DFT results

At the PET-MAD-S 1.6 (machine-learned potential) level, Y$_3$LuCo$_4$ intermetallic (Cm) (under 7.5 GPa) shows a lowest optical phonon at the zone centre (negative if imaginary) of 88.44 cm⁻¹.

According to EAM (force field), Ta$_5$Pt$_2$ intermetallic (I4/mmm) (remark: doubtful: it relaxed to a cell whose proportions differ from the given one's by over 8%) has a lowest optical phonon at the zone centre (negative if imaginary) of 58.32 cm⁻¹.